Computed values

The band of the O-H stretch of hydrogen-bonded OH bonded to Si (one mode per cell) at the reacting site before the step O-HfCl3* + tBuOH → O-HfCl2(OtBu)* + HCl (earlier: HfCl4 binds at O-H and loses Cl as HCl) on α-cristobalite SiO2(101) with 4.9 single silanols per nm² (1.6 nm² cell) was studied in r²SCAN+rVV10 (remark: not checked against measurements), where its IR band intensity per simulation cell (electric field along the surface normal) equals 110 km/mol.
The band of the umbrella of GeH3 bonded to Si (2 modes per cell) at the reacting site after the step Ge2H6(g) → GeH3* + GeH3* (at an adatom and the nearest rest atom (bare Si and bare Si)) on clean Si(111)-2×2 with adatoms (1.5 nm² cell) was studied in DFT-PBEsol (remark: not checked against measurements; the product may have lower forms; rough, from few k-points), where its sum of the two in-plane components of the infrared intensity per cell equals 6.3 km/mol.
Within r²SCAN+rVV10, the band of the bend of CH bonded to two C and Mo (mixed with the C-C stretch of CH bonded to two C and Mo; bend of CH bonded to two C and two Mo; the higher in wavenumber of 2 such; one mode per cell) at the reacting site before the step C5H5* → C5H4* + H* (earlier: Cp is adsorbed alone) on bare Mo(110) (1.1 nm² cell) (remark: not checked against measurements) is found to have an IR band intensity per simulation cell (electric field along the surface normal) of 0.0 km/mol.
Within r²SCAN+rVV10, the band of the Al-O stretch of OH bonded to Al and In (one mode per cell) at the reacting site before the step O-AlCl2* + H2O → O-AlCl(OH)* + HCl (earlier: AlCl3 monomer binds at O-H and loses Cl as HCl) on amorphous InGaZnO4 with 6.9 OH per nm² (1.2 nm² cell) (remark: not checked against measurements; one small patch, and a learned potential made the glass) is found to have an IR band intensity per simulation cell (electric field along the surface normal) of 44 km/mol.